Computed values

Q: What does DFT-r2SCAN give for Ag2InGaF6 (C2/m) (remark: doubtful: two programs disagree under PBEsol)?
A: The mean distance to the nearest neighbour is 2.045 Å, the lattice constant c is 5.312 Å and the mean distance from the In site to its 2 nearest neighbours is 2.492 Å.

Q: What does DFT-r2SCAN give for Nb2IrCo3 (R-3m) (cell parameters taken from Zr2IrCo3) (remark: doubtful: the cells may be in different spin or electronic states, so their differences needn't come from the stated change)?
A: The lowest optical phonon at the zone centre (negative if imaginary) is 89.74 cm⁻¹.

Q: What does evGW@r2SCAN give for LiBiS2 (R-3m) (+0.75% (0001) biaxial strain)?
A: The calculated band gap is 2.19 eV.

Q: What does PET-OMAD-S (machine-learned potential) give for CsCaSbBr6 (P312) (remark: without LO-TO splitting)?
A: The highest zone-center phonon is 213 cm⁻¹.